[hybrid DFT (HSE06)] ordered Ga0.5Al0.5Sb (space group P-4m2), vanadium replacing gallium, ordered phase of the alloy: shortest V–Sb bond length, q = -1 = 2.71 Å, magnitude of the V displacement from its lattice site for defect charge -1 = 0.18 Å
[r2SCAN ΔSCF on r2SCAN+rVV10 geometries] pristine Si0.5Ge0.5(100) with buckled dimers in a p(2×2) arrangement, C atom (bonded to H and 2 O) of intact adsorbed HCOOH, adsorbate coverage of 0.82 per nm² (remark: not checked against measurements; one random arrangement of the alloy): initial-state contribution to the C 1s XPS shift relative to C bonded to H and 2 O in the isolated HCOOH molecule = 2.30 eV
[B3LYP-D4/C-PCM] third activated complex of the reaction in which H2SO4 splits the titanium–oxygen bond of Ti(OH)3-OTi(OH)3 (a cluster mimicking TiO2) in aqueous solution, 3 further explicit waters, etchant at 1 mol/L, its parts already together, a path on which the metal first binds the new group; at this point: Ti-O breaks: Ti(central)–O(leaving) bond length = 3.049 Å, imaginary frequency (absolute value) = 34 cm-1
[hybrid DFT (HSE06)] gallium(III) arsenide (GaAs), boron replacing gallium complexed with an arsenic vacancy defect, net charge 0, electron spin 1/2, roughly Cs local symmetry (remark: this charge is never the stable one): N↑ − N↓ summed over all As atoms = 0.13 electrons, N↑ − N↓ summed over all B atoms = 0.61 electrons, N↑ − N↓ summed over all Ga atoms = 0.26 electrons
[HSE06 on r2SCAN geometries] amorphous In-Zn oxide (In:Zn = 2:1), In atom (neighbours O at 2.10, 2.13, 2.16, 2.16, 2.22 and 2.54 Å; nearest metal In at 3.13 Å; 2.95 Å from the defect) at interstitial H (charge +1; as a hydroxyl; nearest metals In at 2.6 Å, Zn at 2.6 Å, In at 2.7 Å, In at 2.7 Å and In at 3.0 Å) (remark: such values missed their lab check, which had only other elements; a learned potential made the glass; includes a lasting rearrangement of the glass): C_Q (e²qQ/h) of ¹¹⁵In = 267 MHz, EFG asymmetry parameter η = 0.08
[LAK on r2SCAN geometries] amorphous oxide with a metal composition of In:Ga:Zn = 3:1:1, In atom (bonded to 5 O at 2.10 to 2.17 Å), pristine structure from quench run 5 (remark: such values missed their lab check, which had only other elements; a learned potential made the glass): C_Q (e²qQ/h) of ¹¹⁵In = 206 MHz
[DFT (r2SCAN)] C_i near the SiO2/4H-SiC(1-100) interface, interface 2, 0.6 Å into a-SiO2, charge +2: bonded to 1 O + 1 Si, charge -2: bonded to 3 Si (remark: one site in one model; one charge is only metastable; includes a wider rearrangement of the stack; its rebonding leaves an atom further out short of a bond; the defect moves or rebonds away from this site; the same calculation in HSE06 missed its lab check): trap energy ET − EV for the -1/-2 transition, with EV of 4H-SiC = 3.08 eV
[rev-vdW-DF2//r2SCAN+rVV10] bare Ge(111)-(2×2) surface with adatoms, neutral S atom on Ge's site, 1.66 nm² surface cell (remark: r2SCAN+rVV10 missed its lab check): ΔE_seg from atomic layer 6 to a threefold site of atomic layer 1 (top layer = 1), negative if favourable = -1.73 eV, total-energy difference E_3rd layer − E_6th layer = -1.10 eV